When CaPd2As (space group Pnma, No. 62) is calculated with r2SCAN, the real part of the relative permittivity at 633 nm is 3.8 and the Im(ε) at 633 nm is 15.